Calculated properties

At the PET-OMat-S (machine-learned potential) level, tetragonal Cr1 N2 Zr1 [P4/mmm] (+2.25% biaxial strain in the (001) plane, other dimensions held) shows a ΔE vs. the undeformed cell of 15.52 meV per atom and a mean in-plane stress σ_∥ (positive = tensile) of 9.362 GPa.